Calculated properties

a bilayer of HfSSe (S-Hf-Se from the bottom) on ZrS2 in AbC BaC stacking, sites lettered from the bottom, anions in capitals, strained to a common lattice | r2SCAN+rVV10 (remark: not checked against measurements) | absolute Γ-point VBM position (referenced to the vacuum above) -6.149 eV | layer 1 character of the valence-band maximum (bottom layer = 1) 0.00 % | layer 2 character of the valence-band maximum (bottom layer = 1) 100 % | M-valley conduction band edge E_c relative to the vacuum level on the upper side -5.332 eV | layer-projected weight of the conduction band minimum (CBM) on layer 1 from the bottom 99 % | layer-projected weight of the conduction band minimum (CBM) on layer 2 from the bottom 1 %
an antiparallel bilayer of MgBr2 on SnSe2 in AbC AcB stacking, sites lettered from the bottom, anions in capitals, strained to a common lattice | rev-vdW-DF2 (remark: not checked against measurements) | VB edge position relative to E_vac on the upper side -6.007 eV | energy of the conduction band bottom with the top-side vacuum level set to zero -5.295 eV